1. MoSi₃C₄ (space group P3m1, No. 156): DFT-HSE06 (remark: doubtful: it includes the strain energy of another functional's geometry) formation energy 0.0 eV/atom
2. Ga4As2BiP (space group I-4), +1.6% biaxial strain in the (110) plane: DFT-PBEsol lowest optical phonon at the zone centre (negative if imaginary) 60.00 cm⁻¹
3. LaNi₂In₂B (space group P4/mmm, No. 123): DFT-PBEsol (remark: without LO-TO splitting) highest zone-center phonon frequency 390 cm-1
4. HgCd2STe2 (space group Cm): DFT-r2SCAN volume 32 Å³/atom